* HfPdCuGa (110) (F-43m, no. 216), 6.6 Å film: r2SCAN+SOC E$_{vac}$ − E$_F$ 4.29 eV
* HgSn3SbP (P21/m), (010) surface, 6.0 Å film: r2SCAN meta-GGA E$_{vac}$ − E$_F$ 4.35 eV
* Fe$_3$B (010) (Pnma, no. 62), 6.5 Å film: PBEsol+SOC E$_{vac}$ − E$_F$ 3.99 eV
* Ta6Al7, (10-11) film, about 13 Å thick, with Ga for the outermost Al: HSE06 hybrid DFT E$_{vac}$ − E$_F$ 3.95 eV
* Nb$_6$Mo$_5$Al (001) (Immm, no. 71), 6.8 Å film: r2SCAN+SOC E$_{vac}$ − E$_F$ 4.86 eV
* layered LiMoO$_2$ (10-10) (R-3m, no. 166), 5.6 Å film: GGA-PBEsol E$_{vac}$ − E$_F$ 4.17 eV
* Ca$_2$Cu$_2$Ga (100) (Immm, no. 71), 6.3 Å film: HSE06 hybrid DFT E$_{vac}$ − E$_F$ 2.85 eV
* Pd$_3$In (0001) (P6$_3$/mmc, no. 194), 11.3 Å film: HISS E$_{vac}$ − E$_F$ 4.78 eV